Compound	Symmetry	System	Functional	Remark	Result
isolated Mg atom dissolved in borosilicate glass (B/Si = 4/15)	-	charge state 0, averaged over the lowest-energy site in each cell	DFT-r2SCAN	the glass is a bond-switching model	Bader charge of Mg 1.77 e; total spin moment M<sub>tot</sub> 0.0 μ_B
sequential thermal exposure of Ni/Si-terminated NiSi(010) (axes b < a < c) to Ni(CO)<sub>4</sub> and then Si<sub>2</sub>H<sub>6</sub> for NiSi ALD	-	doses: 10 Pa for 2 s then 100 Pa for 10 s, with 5 s purges	a mean-field microkinetic model on rev-vdW-DF2 (worse than guessing on published processes)	this model missed its lab check; growth from the precursor alone may be false; the model has no sink for the precursor's carbon, so any that stays limits growth; saturation is unsure, as dense layers rebuild the surface; unlimited, CVD-like growth from an endless supply of gas, off the film's composition, with solid C favoured	net growth per cycle (GPC) of Ni at 200 °C 94 atoms/nm²; net growth per cycle (GPC) of Si at 200 °C 190 atoms/nm²; net growth per cycle (GPC) of Ni at 300 °C 1200 atoms/nm²; net growth per cycle (GPC) of Si at 300 °C 2400 atoms/nm²; net growth per cycle (GPC) of Ni at 400 °C 10000 atoms/nm²; net growth per cycle (GPC) of Si at 400 °C 21000 atoms/nm²
clean Cu(110) single-crystal surface	-	ordered monolayer of the amine C4H11N (R-NH2 → RNH2*, R = butyl)	rev-vdW-DF2	not checked against measurements; a thicker slab binds a little more weakly; a small difference, which magnifies errors	ΔE<sub>rxn</sub> per additional molecule for a coverage change from 3.72 to 4.46 nm⁻² (exothermic if negative) -0.6 eV; ΔE<sub>rxn</sub> per additional molecule for a coverage change from 4.46 to 5.58 nm⁻² (exothermic if negative) -0.8 eV
hydroxylated α-Al2O3(0001), with 15.3 bridging OH per nm²	-	surface O atom (bonded to H and 2 Al, and to Ga of the adsorbate; 0.1 Å above the adsorbate-free surface's top heavy atom) beside the adsorbed product of the step O-H* + O-GaEt2* → (O)2GaEt* + C2H6 (earlier: GaEt3 binds at O-H and loses Et as C2H6), coverage 0.73 per nm²	r2SCAN ΔSCF on r2SCAN+rVV10 geometries	its lab check passed, but had no case like this; the product may have lower forms	E<sub>B</sub>(O 1s) (adsorbate-free surface E<sub>vac</sub> = 0, calibrated to one experimental line) 536.78 eV; O 1s relative binding energy (substrate line set to zero) 2.54 eV; initial-state O 1s chemical shift referenced to the substrate signal 1.97 eV; final-state (screening) contribution to the O 1s binding energy shift from the substrate line 0.57 eV
glassy Ga<sub>2</sub>O<sub>3</sub>	-	O atom (bonded to 3 Ga; 2.41 Å from the defect) at an O vacancy (charge 0; the missing O was bonded to 3 Ga; nearest metals Ga at 1.4 Å, Ga at 1.8 Å, Ga at 2.2 Å, Ga at 2.8 Å and Ga at 3.0 Å)	DFT-r2SCAN	not checked against measurements; a learned potential made the glass; with the core hole its sign may differ	initial-state O 1s core-level binding energy shift relative to the O average in the defect-free film 0.35 eV; initial-state O 1s core-level binding energy shift relative to the same atom in the defect-free structure 0.53 eV
baddeleyite (zirconium(IV) oxide)	-	fluorine–chlorine defect pair (F<sub>i</sub>–Cl<sub>O</sub>), charge -1, spin 1/2, on the O site with 3 Zr at a mean 2.09 Å, about C1 symmetry, nucleus: F with 3 Zr at 2.14 to 2.56 Å and 1 O at 2.29 Å, part of the defect, 3.37 Å from the atom with the most spin	r2SCAN on HSE06 geometries	-	local spin population from Voronoi analysis 0.008 electrons
MgAl2O4 spinel	Fd-3m	K on Mg's site	r2SCAN with HSE06 band edges + a polaron self-interaction correction	such peaks were too low in GaN; this method missed its lab check on levels	peak emission energy E<sub>em</sub> for electron capture at charge 0 (if radiative) 3.40 eV
rutile tin(IV) oxide	-	silver at the tin position (Ag<sub>Sn</sub>), total magnetization (μB): 0 for q = +1, 1 for q = 0	DD-r2SCAN	a lower electronic state was found; such values missed their lab check	energy released on relaxing charge state +1 from the equilibrium geometry of charge state 0 to its own 0.87 eV; Huang–Rhys factor in charge state +1, starting from the geometry of charge state 0 16; effective vibrational quantum ħΩ at charge +1 along the generalized coordinate Q between charge states +1 and 0 48 meV; energy released on relaxing charge state 0 from the equilibrium geometry of charge state +1 to its own 0.95 eV; Huang–Rhys factor in charge state 0, starting from the geometry of charge state +1 18; effective vibrational quantum ħΩ at charge 0 along the generalized coordinate Q between charge states +1 and 0 46 meV
Ti<sub>2</sub>CN	I4<sub>1</sub>/amd, #141	vacancy-mediated chromium diffusion, atomically ordered alloy, impurity substituting for titanium and paired with a vacant titanium site	optB86b-vdW on r2SCAN geometries	not checked against measurements; activation energies built on it missed their lab check	3D migration barrier 4.12 eV; highest transition-state energy among the impurity hops, referenced to the ground-state impurity–vacancy complex 3.81 eV
Nb-doped HfS<sub>2</sub> (P3̅m1), 2.08% Nb_Hf, 3.1×10²⁰ cm⁻³	-	bulk layered crystal, periodic array of neutral dopants, at the undoped r2SCAN+rVV10 lattice, site symmetry 2/m, no spin-orbit coupling	LAK on r2SCAN+rVV10 geometries	not checked against measurements; another form is close in energy, and other methods may prefer it	theoretical mean energy of the lowest spin-majority Nb d level within the gap, measured from the valence-band maximum 0.76 eV; theoretical bottom of the lowest majority-spin Nb d level in the gap (above the valence band edge) 0.68 eV; theoretical top of the lowest majority-spin Nb-d gap state relative to the VBM 0.80 eV; lowest majority-spin Nb-d gap level occupancy 100 %; share on Nb of the lowest majority-spin Nb d level in the gap 62 %
2H-molybdenum(IV) telluride	-	hydrogen interstitial defect (H<sub>i</sub>)	DFT-HSE06	-	most positive thermodynamically stable charge state 1 e; lowest stable charge state 0.00 e
Ta(CH<sub>3</sub>OH)(CH<sub>3</sub>O)<sub>3</sub>(NH)/ε-TaN(10-11) (N-terminated surface)	-	-	rev-vdW-DF2	this method missed its lab check	ΔE<sub>form</sub>, energy zero set by solid Ta and CH<sub>4</sub>, H<sub>2</sub>O, NH<sub>3</sub> and H<sub>2</sub> gases -2.84 eV
1L-WS<sub>2</sub>	-	one impact of a neutral 15 eV Ar atom, normally incident, offset 0.1 Å from the centre of the widest interatomic gap at the top, straight-line path 1.73 Å from an outermost S and 1.87 Å from a second outermost S, T<sub>s</sub> = 0 K, at maximum projectile force	RPBE on r2SCAN geometries	not checked against measurements; one trajectory, not a mean	potential energy V (zero for the slab at rest with the projectile far away) 9.09 eV
dissociation of adsorbed Si<sub>2</sub>H<sub>6</sub> into 2 adsorbed SiH<sub>3</sub> on Mo(110) with 1.7 preadsorbed (CH<sub>3</sub>)<sub>3</sub>CN per nm²	-	A = 1.75 nm²	harmonic transition-state theory on rev-vdW-DF2	this method missed its lab check on clean surfaces' barriers; an adsorbed state may be short-lived; only a state on top of the layer, and a chemisorbed one may have been missed; it may split as it lands; the path may rise further; only an estimate, as no saddle converged; further bonds break past the saddle	log10 of the forward rate constant in s⁻¹ at 200 °C 6.1; log10 of the forward rate constant in s⁻¹ at 300 °C 6.9; log10 of the forward rate constant in s⁻¹ at 400 °C 7.4
encounter complex in the gas-phase protolytic reaction of Ga(C<sub>2</sub>H<sub>5</sub>)<sub>2</sub>F with HF yielding Ga(C<sub>2</sub>H<sub>5</sub>)F<sub>2</sub> and C<sub>2</sub>H<sub>6</sub>	-	spin-zero state	r2SCAN-D4//ωB97X-D3(BJ)	not checked against measurements	enthalpy minus the summed enthalpies of the isolated reactants, all at 298 K -57.9 kJ mol⁻¹
SiH<sub>2</sub>Cl adsorbed on a silicon-terminated NbSi<sub>2</sub>(10-12) slab precovered with 16.9 niobium atoms per nm²	-	A = 1.53 nm²	rev-vdW-DF2	the surface itself rearranges; the layer rearranges into a lower form than its reference; an adsorbed state may be short-lived; the layer is metastable	d(Si_ads–Nb_surf), shortest 2.55 Å; d(H_ads–Nb_surf), shortest 2.08 Å; d(Cl_ads–Nb_surf), shortest 2.52 Å; longest Si-H bond length in the adsorbate 1.61 Å; r(Si–Cl) within the adsorbate 2.32 Å